First-principles data

## IrSn2 in Fm-3m, no. 225, 4 GPa
SevenNet-l3i5 (machine-learned potential) results
remark: without LO-TO splitting
highest zone-center phonon frequency: 106 cm-1

## K2TaNbO6 in Fm-3m, no. 225
PBEsol results
remark: without LO-TO splitting
highest zone-center phonon frequency: 900 cm-1

## Ta3Cr3C4 in P3m1, no. 156
MACE-MPA-0 (machine-learned potential) results
remark: without LO-TO splitting
highest zone-center phonon frequency: 668 cm-1

## hexagonal tungsten mononitride in P-6m2, no. 187, +1% uniaxial deformation along [1-100]
PET-OMat-S (machine-learned potential) results
remark: without LO-TO splitting
highest zone-center phonon frequency: 389 cm-1